## YInGaAlN4 (Pm)
DFT-PBEsol results
lowest zone-center optical phonon frequency (negative if imaginary): 101.4 cm^-1
mean clamped-ion dielectric constant: 6.759
orientationally averaged refractive index in the long-wavelength limit: 2.600

## GaMn2C (P63/mmc, no. 194), at the lattice parameters of Mo2GaC
DFT-r2SCAN results
lowest zone-center optical phonon frequency (negative if imaginary): 65.17 cm^-1

## Al2ZnSc3 (P4/mmm, no. 123), under biaxial strain of +1.5% in the (110) plane
DFT-r2SCAN results
lowest zone-center optical phonon frequency (negative if imaginary): 114.3 cm^-1

## SnNiF6 (R-3, no. 148), uniaxial strain ∥ [0001]: -3%, transverse dimensions constant
vdW-DF-C09 results
remark: doubtful: it relaxed to a cell whose proportions differ from the given one's by over 8%
lowest zone-center optical phonon frequency (negative if imaginary): 128.8 cm^-1